Simulation summary

Task: estimate the LAK result for O interstitial in a stack of amorphous HfO$_{2}$ between two Ti$_{3}$AlC(001) electrodes (9.1 Å from the outermost electrode plane at interface 1, in a-HfO$_{2}$, 7.2×10¹³ cm⁻²) (remark: one site in one model; includes a wider rearrangement of the stack; a lone defect's would differ; far spins add noise; only one void was searched; not checked against measurements).
Answer: defect formation energy, E$_{F}$ set by the metal electrode, μ from the total energy of the O$_{2}$ molecule -4.95 eV

Q: What does LAK give for Al_Hf in a stack of (001)-oriented m-HfO$_{2}$ between (111)-oriented TiN electrodes (N = 6.3×10¹³ cm⁻², m-HfO$_{2}$ site coordinated to 6 O, 3.1 Å from the electrode's outermost plane at interface 1) (remark: one site in one model; not checked against measurements)?
A: The formation energy at the electrode's Fermi level, against fcc Al and hcp Hf is 1.00 eV.